First-principles data

formula; space group; system; theory; remark; result
amorphous Ga-Zn oxide (Ga:Zn = 5:1); -; "O atom (bonded to 2 Ga and 1 Zn; 3.23 Å from the defect) at an O vacancy (charge +2; the missing O was bonded to 3 Ga; nearest metals Ga at 1.7 Å, Ga at 2.4 Å, Ga at 2.7 Å, Ga at 2.9 Å and Ga at 3.2 Å)"; LAK on r2SCAN geometries; "such values missed their lab check; a learned potential made the glass"; quadrupole coupling C_Q of ¹⁷O 4.90 MHz
amorphous SiOCN with 11 at.% H (Si40O40N18C10H14 model); -; reaction Si-C + HBr → Si-Br + H-C of one molecule with one Si-C bond, at one 1.86 Å bond picked as typical, with the attacked Si bonded to 2 O, 1 N and 1 C, and the leaving C to 2 H and 2 Si at angles of 109°, 110° and 112° to the bond, with the molecule beside it, before it reacts; r2SCAN+rVV10; the glass is a bond-switching model; "Bader charge of the attacked Si 3.12 e; Bader charge of the leaving C -1.47 e; Bader charge of the molecule's Br -0.16 e; Bader charge of the transferred H 0.18 e"
S-adsorbed Ru(10-10) (θ = 4.4 S/nm², initially adsorbate-free surface); -; reaction S(g) → S(surface), surface unit cell of 0.92 nm²; RPBE//r2SCAN+rVV10; "r2SCAN+rVV10 missed its lab check; r2SCAN+rVV10's magnetism here may be an artefact"; mean reaction energy (from zero up to this coverage) -5.33 eV
H_i in the interfacial region of GeO2 on Ge(110); -; interface 2, 2.4 Å on the Ge side, 2 Ge coordination for charge +1, 1 Ge coordination for charge -1, EF = EV of Ge, μ referenced to H2 molecules; r2SCAN; "one site in one model; not checked against measurements"; "formation energy (charge +1) 1.15 eV; formation energy (charge 0) 1.65 eV; formation energy (charge -1) 1.68 eV"
bare non-crystalline Al2O3; -; one impact of a neutral 15 eV Ar atom, along the surface normal, targeted 0.1 Å off the highest Al atom, path 0.10 Å from Al (0.5 Å below the top) and 1.69 Å from O (at the top), 0 K slab, depth zero at the host's highest atom, positive downward; r2SCAN molecular dynamics; "the total energy wasn't well conserved; one trajectory, not a mean; a learned potential made the glass"; "gain in potential energy (at 1.3 fs) -0.03 eV; gain in potential energy (at 8.9 fs) -0.03 eV; gain in potential energy (at 16.6 fs) 0.21 eV; gain in potential energy (at 24.4 fs) 2.26 eV; gain in potential energy (at 31.7 fs) 8.42 eV; gain in potential energy (at 41 fs) 4.66 eV"
amorphous In-Ga-Zn-O (In:Ga:Zn = 4:1:1); -; "In atom (bonded to 4 O and 1 H; to 5 O without the defect; 2.02 Å from the defect) at an O vacancy holding one H (charge -1; as H on metal; the missing O was bonded to 3 In; nearest metals In at 2.0 Å, In at 2.1 Å, In at 2.3 Å, In at 3.1 Å and In at 3.3 Å)"; r2SCAN; "not checked against measurements; a learned potential made the glass; metals trap two of the electrons, and in HSE06 such forms are almost never as stable as charge +1; includes a lasting rearrangement of the glass; without the cell's charged background, about 0.2 eV higher per unit of positive charge; with the core hole its sign may differ"; "initial-state In 1s binding-energy shift (relative to its element's mean in the defect-free film) 0.49 eV; initial-state In 1s binding-energy shift (relative to the same atom without the defect) 0.46 eV"
the reaction HCHO* → HCO* + H* on Mo(110) precovered with 1.7 PhEt per nm²; -; 1.75 nm² cell, PhEt: ethylbenzene; harmonic transition-state theory on optB88-vdW//rev-vdW-DF2; "the same calculation in rev-vdW-DF2 missed its lab check on clean surfaces' barriers; the search may have missed a lower arrangement of the layer"; "log10 of the forward rate constant in s⁻¹ (200 °C) 9.8; log10 of the forward rate constant in s⁻¹ (300 °C) 10.4; log10 of the forward rate constant in s⁻¹ (400 °C) 10.8; log10 of the backward rate constant in s⁻¹ (300 °C, per site at unit coverages) 5.2"
SiI3N(CH3)2 adsorbed on Si/Ti-terminated Ti5Si3(0001); -; -; rev-vdW-DF2; the program warned about an electronic state; "zero-point energy change on adsorption 0.02 eV; net Bader charge on the adsorbate -0.24 e; work function change on adsorption (one adsorbate per 1.44 nm²) -0.49 eV; highest harmonic wavenumber of the adsorbate 3027 cm-1"
W(110) with an adatom; -; reaction W(CO)5* + CO(g) → W(CO)6* at the added W atom (originally bonded to 4 W), 1.77 nm² cell; rev-vdW-DF2//r2SCAN+rVV10; "not checked against measurements; a state may be metastable"; reaction energy of the ligand's uptake -0.94 eV
3/4-ML F-covered GaN(0001) (ML = one F per top Ga) after uptake of 7.6 HF per nm²; -; surface unit cell of 1.05 nm²; r2SCAN+rVV10; "a rebuilt layer, which a real surface needn't reach; from a provisional projection; the polar slab has an unscreened field"; "mean ICOHP of the intact back bonds to F, N before the modification (surface Ga bonded to 1 F of the added atoms) -5.23 eV; mean ICOHP of the intact back bonds to F, N after the modification (surface Ga bonded to 1 F of the added atoms) -5.13 eV"
NiGe; Pnma; structure type MnP, lattice parameters b < a < c, [001] tensile test under uniaxial stress conditions; PBEsol; the same calculation in r2SCAN missed its lab check; ideal tensile strength (first peak of the true stress) 8.07 GPa
RhCl3 on the Al/Rh-terminated (110) surface of RhAl at an initial Cl coverage of 5.9 atoms nm⁻²; -; 1.01 nm² surface supercell; rev-vdW-DF2; an adsorbed state may be short-lived; "net Bader charge on the adsorbate -1.38 e; work function change on adsorption 0.65 eV; highest harmonic wavenumber of the adsorbate 343 cm-1"
[MoO2(C2HO4)(C2H2O4)(C2O4)]⁻ in aqueous solution; -; "octahedral, singlet, ligand bound by 4 carboxyl O, protonated at carboxyl O ×3; ligand, in any protonation state: oxalate"; B3LYP-D4/C-PCM with 12 explicit outer waters; -; "mean bond length from Mo to the ligand's carboxyl O 2.143 Å; mean bond length from Mo to oxo 1.694 Å; number of hydrogen bonds donated to the outer waters 3; number of hydrogen bonds accepted from the outer waters 6"
Au_3/β-Si3N4(10-10) with surface NH2 and NH densities of 4.5 and 4.5 nm⁻², respectively; -; lowest-energy isomer identified, without surface reaction; rev-vdW-DF2; "the same calculation in r2SCAN+rVV10 missed its lab check; may include a change of the surface itself"; "binding energy per atom against isolated adatoms (positive if bound) 1.10 eV; energy to detach one atom as an isolated adatom 0.72 eV; energy per atom relative to the bulk metal 1.11 eV; binding energy per atom against free atoms (positive if bound) 2.26 eV"
HfO2; Pca2_1; Al substitutional on Hf adjacent to interstitial H, charge -1, spin 1/2, about C1 symmetry, nucleus: Hf with 7 O at 2.05 to 2.44 Å, with the most spin; DD-PBE0 on HSE06 geometries; "hardly checked against measurements for such a metal; this charge is never the stable one; the electron may be partly the host's own; the orbital term is left out, and may be large; the isotropic part lacks core polarization"; "isotropic ¹⁷⁷Hf hyperfine coupling a -2.11 MHz; axial ¹⁷⁷Hf hyperfine coupling b (A∥ = a + 2b) 6.57 MHz"
α-cristobalite SiO2(101) with 4.9 single silanols per nm²; -; "reaction O-Co(acac)2* + H2O → O-Co(OH)(acac)* + Hacac (co-reactant's ligand exchange; following O-H* + Co(acac)3 → O-Co(acac)2* + Hacac; the grafted Co is bonded to one O and one OH of the surface), 1.63 nm² cell"; r2SCAN+rVV10; "not checked against measurements; a structure isn't fully relaxed"; "adsorption energy before reaction (negative if bound) -0.91 eV; reaction energy (from the separated reactants to the separated products) 1.87 eV; reaction energy (from the separated reactants to the separated products, at the best site found) 1.38 eV; reaction energy (from the separated reactants to the adsorbed products, before desorption) 0.07 eV; desorption energy of the gaseous product 1.80 eV"
parallel bilayer of MgBr2 on GaSe midway between AbbA BcA and AbbA CaB stacking; -; stacking listed bottom to top, anions in uppercase, layers strained to a common in-plane lattice constant; r2SCAN+rVV10; not checked against measurements; "energy relative to AbbA BcA stacking 11.99 meV per unit cell; interlayer spacing between the facing atomic planes 3.439 Å; electrostatic potential step (vacuum above minus below) 90.1 mV"
SiH3CH3* → CH3* + SiH3* on F-precovered, Si-terminated Mo3Si(110) (17.7 F/nm²); -; 1.35 nm² surface supercell; harmonic transition-state theory on RPBE//rev-vdW-DF2; "the surface itself rearranges; the layer rearranges into a higher form than its reference, and a lower one may exist; only an estimate, as no saddle converged; the reactant is unbound in this method, so this means little"; "log10 of the forward rate constant in s⁻¹ (200 °C) -38.5; log10 of the forward rate constant in s⁻¹ (300 °C) -30.0; log10 of the forward rate constant in s⁻¹ (400 °C) -24.1"
Si-Ge bond oxidation by H2O2 + HF in water (SiGe, cluster model Si(GeH3)2(OH)-GeH3); -; 3 extra explicit H2O, preassociated etchant at 1 mol/L, multistep oxidation; ωB97M-V/C-PCM//B3LYP-D4; this method missed its lab check; "Gibbs energy of the reactant complex relative to the separated reactants (25 °C) 24.1 kJ/mol; Gibbs energy of the first transition state relative to the separated reactants (Si-O forms and 2 H transfers, 25 °C) 99.8 kJ/mol; Gibbs energy of the intermediate relative to the separated reactants (adduct, 25 °C) 46.4 kJ/mol; Gibbs energy of the product complex relative to the separated reactants (25 °C) -424.2 kJ/mol"
Ga-Zn-O in the amorphous phase (Ga:Zn at. ratio 1:1); -; "Zn atom (bonded to 4 O; 2.90 Å from the defect) at interstitial H (charge +1; as a hydroxyl; nearest metals Ga at 2.4 Å, Ga at 2.4 Å, Zn at 2.5 Å, Zn at 2.6 Å and Zn at 2.9 Å)"; HSE06 on r2SCAN geometries; "such values missed their lab check; a learned potential made the glass"; quadrupole coupling C_Q of ⁶⁷Zn 26.9 MHz
gaseous Cr(CO)5(N2); -; name: pentacarbonyl(dinitrogen)chromium; binary-encounter-Bethe (BEB) theory on G0W0 levels//ωB97X-D3(BJ); not checked against measurements; "peak total electron-impact ionization cross section 22.0 Å²; electron energy at the peak of the ionization cross section 94 eV"
In-Ga-O in the amorphous phase (In:Ga at. ratio 1:1); -; "O atom (bonded to 3 In and 1 Ga; 3.64 Å from the defect) at an O vacancy holding one H (charge +1; as H on metal; the missing O was bonded to 3 In and 1 Ga; nearest metals Ga at 1.9 Å, In at 2.3 Å, In at 2.6 Å, In at 2.7 Å and Ga at 3.6 Å)"; HSE06 on r2SCAN geometries; "such values missed their lab check; a learned potential made the glass; the sign means little, as η is near 1"; quadrupole coupling C_Q of ¹⁷O -1.79 MHz
amorphous In-Ga-Zn-O (In:Ga:Zn = 2:1:3); -; "O atom (bonded to 2 In and 2 Zn; 3.33 Å from the defect) at interstitial H (charge +1; as a hydroxyl; nearest metals Ga at 2.4 Å, In at 2.5 Å, Zn at 2.6 Å, Zn at 2.7 Å and In at 3.2 Å)"; r2SCAN; "such values missed their lab check; a learned potential made the glass; includes a lasting rearrangement of the glass"; "quadrupole coupling C_Q of ¹⁷O 1.57 MHz; field-gradient asymmetry η 0.78"
amorphous-phase Nb2O5; -; one triplet O2 molecule, guest in the most stable position of one cell, its centre 2.87 Å from the nearest atom of the empty glass, nearest guest–host pair O–O at 2.92 Å; rev-vdW-DF2 on r2SCAN+rVV10 geometries; "not checked against measurements; a learned potential made the glass; the search can miss sites where the gas takes an electron or reacts"; solution energy (from the free gas, negative if bound) -0.21 eV